At the r2SCAN+SOC level, La2Zn2SiGe (space group C2/m) (remark: doubtful: it includes the strain energy of another functional's geometry) shows an enthalpy of mixing ΔH_mix from the P63/mmc end members LaZnSi and LaZnGe of -0.822 meV atom⁻¹.